DFT results

germanium (Ge) in Fd-3m, ordered substitutional alloy with Sn occupying 1/16 of the Ge sites, neutral Ge15Sn cell of symmetry F-43m, in shear on (111) along [11-2], other stresses relaxed by HSE06 on r2SCAN geometries (remark: not checked against measurements; a rough estimate, from a coarse k-mesh; earlier instabilities weren't tested) → ideal shear strength (estimated at the r2SCAN peak strain) 6.36 GPa
vanadium disilicide (VSi₂) in P6₂22, C40 structure, in shear on (11-21) along [-12-1-3], other stresses relaxed by RPBE (remark: the same calculation in r2SCAN missed its lab check) → τ_ideal (true shear stress, first peak) 20.1 GPa
gallium(III) arsenide (GaAs) in F-43m, ordered substitutional alloy with Ge occupying 1/8 of the Ga sites, neutral Ga7GeAs8 cell of symmetry F-43m, in shear on (111) along [11-2], other stresses relaxed by DFT (PBEsol) (remark: not checked against measurements; another distortion may set in much earlier; earlier instabilities weren't tested) → τ_ideal (true shear stress, first peak) 4.10 GPa, shear strain (engineering) at peak stress 33.4 %, relative change in ideal shear strength τ_max vs. the pure host -18.7 %
InAs in F-43m, under a constant hydrostatic pressure of 4 GPa, in shear on (111) along [11-2], other stresses relaxed, stress and strain counted from the hydrostatic state by r2SCAN meta-GGA (remark: not checked against measurements) → τ_ideal (true shear stress, first peak) 3.07 GPa, shear strain (engineering) at peak stress 31.5 %
indium(III) phosphide (InP) in F-43m, ordered substitutional alloy with Be occupying 1/8 of the In sites, neutral In7BeP8 cell of symmetry F-43m, in shear on (111) along [11-2], other stresses relaxed by r2SCAN meta-GGA (remark: not checked against measurements; earlier instabilities weren't tested; the crystal gives way abruptly) → τ_ideal (true shear stress, first peak) 4.94 GPa, shear strain (engineering) at peak stress 39.4 %
pentatungsten trisilicide (W₅Si₃) in I4/mcm, W5Si3-type structure, in shear on (110) along [1-11], other stresses relaxed by DFT (PBEsol) (remark: the same calculation in r2SCAN missed its lab check; the crystal gives way abruptly) → τ_ideal (true shear stress, first peak) 18.6 GPa
MoP in P-6m2, WC-type structure, in shear on (0001) along [1-100], other stresses relaxed by r2SCAN meta-GGA (remark: this method missed its lab check) → τ_ideal (true shear stress, first peak) 21.7 GPa, τ_ideal/G 0.124
Cu₆Sn₅ in C2/c, η′-phase structure, axes b < c < a, β = 98°, in shear on (100) along [010], other stresses relaxed by r2SCAN meta-GGA (remark: this method missed its lab check; earlier instabilities weren't tested) → τ_ideal (true shear stress, first peak) 6.06 GPa